TaW2 in Fmmm; r²SCAN; Im ε_inter at ħω = 3 eV 19; Im ε_inter at ħω = 5 eV 18